First-principles data

| compound | space group | method | K0 [GPa] |
|---|---|---|---|
| tetragonal ZrRh2SnSb2 | P-42m, #111 | r2SCAN+rVV10 | 133 |
| monoclinic LiBiO2(OH)2 | P2_1/c, #14 | r2SCAN+rVV10 | 70 |
| langasite-type La3Zn3Ge2SbO14 | - | r²SCAN | 118 |
| cubic ScCu4Zn | F-43m, #216 | r²SCAN | 131 |